Simulation summary

Mo3BN5 [#1] by r²SCAN -> energy above competing phases 62 meV/atom, states at Fermi level 0.14 per eV per atom
FeBiO3 [#9] by r²SCAN -> energy above competing phases 97 meV/atom
NbO-type ReN by r²SCAN (remark: with spin-orbit coupling) -> energy above competing phases 40 meV/atom
Cu2ZnMnAs2O8 [#12] by r2SCAN+U -> energy above competing phases 34 meV/atom
Zr2HfSe4 [#58] by r2SCAN+rVV10 -> energy above competing phases 58 meV/atom, states at Fermi level 0.36 per eV per atom
Mn3Ti3Ge2Si [#189] by r²SCAN -> energy above competing phases -16 meV/atom
TiTeF8 [#4] by r2SCAN+rVV10 -> energy above competing phases 8 meV/atom, cohesive energy 4.41 eV/atom
Cr2V2O10BP [#5] by r²SCAN -> energy above competing phases 38 meV/atom
SrLa3SbSe4 [P21/m] by r²SCAN -> energy above competing phases 53 meV/atom, cohesive energy 5.04 eV/atom, states at Fermi level 0.04 per eV per atom
ZnCoO2 [P3m1] by r2SCAN+U -> energy above competing phases 3 meV/atom
Co2B6O12F3N [#143] by r2SCAN+U+rVV10 -> energy above competing phases 21 meV/atom
pyrochlore Ru2Cd2O7 by r²SCAN -> energy above competing phases -99 meV/atom